Calculated properties

orthorhombic LuTaB4 [Immm, orthorhombic] by r²SCAN → reflectance (450 nm) 48 %, reflectance (550 nm) 52 %, reflectance (633 nm) 55 %, reflectance (650 nm) 56 %
hexagonal MoZn3 [P63/mmc, hexagonal] by r²SCAN → reflectance (450 nm) 47 %, reflectance (550 nm) 47 %, reflectance (633 nm) 48 %, reflectance (650 nm) 47 %
HfCo2Zn [P4/mmm] by r²SCAN → reflectance (450 nm) 49 %, reflectance (550 nm) 53 %, reflectance (633 nm) 55 %, reflectance (650 nm) 55 %
rhombohedral Sc3HfAu4 [R-3m, rhombohedral] by r²SCAN → reflectance (450 nm) 29 %, reflectance (550 nm) 32 %, reflectance (633 nm) 46 %, reflectance (650 nm) 48 %